Calculated properties

1. Al4AsNi15 (P4/mmm): DFT-r2SCAN log moment slope with log volume 1.48, hydrostatic bulk modulus 203 GPa